BEEF-vdW run on InAu4Sr (F-43m) finished: Hill-averaged Poisson ratio = 0.398
DFT-PBEsol run on Al3MnLa (Pm-3m) finished: Hill-averaged Poisson ratio = 0.232, polycrystalline P-wave velocity = 6.019 km/s, shear sound speed (polycrystalline) = 3.554 km/s, elastic-constant Debye temperature TD = 437.5 K